Calculated properties

a-SiO2 surface at a coverage of 4.1 OH/nm², band of the antisymmetric deformation of CH3 bonded to O (4 modes per cell) at the reacting site after the step O-H* + Si(nPr)(OMe)3 → O-Si(nPr)(OMe)2* + MeOH, supercell cross-section 1.5 nm² by r²SCAN+rVV10 (remark: not checked against measurements; one small patch, and a learned potential made the glass; the product may have lower forms) -> infrared intensity I⊥ (per cell, field perpendicular to the surface plane) 5.3 km/mol
bare Si(001)-2×1, band of the Ge-H stretch of GeH bonded to Ge and two Si (one mode per cell) at the reacting site after the step PH3(g) → PH2* + H* (at the two atoms of one dimer (bare Ge and bare Ge)), supercell cross-section 2.4 nm² by r²SCAN+rVV10 (remark: not checked against measurements; this method's intensities are noisy on Si and Ge, and weak ones by twofold or more; the product may have lower forms) -> infrared intensity I⊥ (per cell, field perpendicular to the surface plane) 19 km/mol